Calculated properties

r2SCAN+rVV10 on rescaled PBEsol geometries predicts that the [$\bar{1}$2$\bar{1}$0] step on the (10$\bar{1}$0) surface of Ru (P6$_3$/mmc) (1 ML high, unreconstructed) (remark: not checked against measurements; run without spin, though a magnetic state lies lower; not resolved from the numerical error) has a step-step repulsion strength A (energy per length A/w² at step spacing w) of 331 meV Å. rev-vdW-DF2 on r2SCAN+rVV10 geometries gives one Ti atom adsorbed on 6% biaxially tensile-strained free-standing monolayer h-BN with a single B vacancy (remark: the same calculation in r2SCAN+rVV10 missed its lab check) a binding strength at the deepest site, measured from the isolated atom (positive if bound) of 12.44 eV and a ΔE$_{TS}$ for atom permeation, referenced to the gas-phase atom of -12.18 eV.